DFT results

monoclinic C<sub>6</sub>H<sub>10</sub>S<sub>2</sub> in P2<sub>1</sub>/c, (001) plane strained biaxially by -0.75%
functional: HSE06+D3
theoretical band gap: 4.70 eV

orthorhombic Ti<sub>2</sub>PtAl<sub>3</sub> in Cmmm, applied [100]–[010] shear of +4.5%
functional: DFT (r2SCAN)
mean distance to the nearest neighbour: 2.685 Å
shortest distance from Pt to its first shell of neighbours: 2.666 Å
longest distance from Pt to its first shell of neighbours: 2.830 Å